First-principles data

crystal & space group & system & theory & remark & result \\
\hline
monoclinic HfO2 & P21/c & Au_Hf defect, spin-polarized, total moment 0 μB at charge state +1 and 1 μB at charge state 0, not the lowest-energy structure but a metastable one at charge state 0 & HSE06 + one-dimensional multiphonon theory & one charge is never the lowest (negative U); the host also self-traps holes; such values missed their lab check badly, and real capture can be far faster & direct multiphonon capture cross-section at 300 K (hole capture at charge 0) 1.9e-17 cm²; direct multiphonon capture cross-section at 150 K (hole capture at charge 0) 2.1e-17 cm²; direct multiphonon capture cross-section at 450 K (hole capture at charge 0) 1.9e-17 cm²; direct multiphonon capture coefficient at 300 K (hole capture at charge 0) 1.3e-10 cm³/s; activation energy of the capture cross-section near 300 K (hole capture at charge 0) 0.00 eV \\
4H-SiC & - & Ta_Si defect, at a cubic (k) Si lattice site, total spin moment 0 μB in the +1 charge state and 1 μB in the 0 charge state & HISS + one-dimensional multiphonon theory with HSE06 coupling & from an extrapolated curve; other routes probably dominate; depends on where the coupling is taken; such values missed their lab check badly, and real capture can be far faster & direct multiphonon capture cross-section at 300 K (electron capture at charge +1) 3.2e-18 cm² \\